First-principles data

Task: estimate the r2SCAN+rVV10 result for hexagonal CsC8 in P6222.
Answer: ΔHf -0.08 eV/atom
In the lab, CsC8 (phase not stated) shows a formation enthalpy of -83.2 kJ/mol.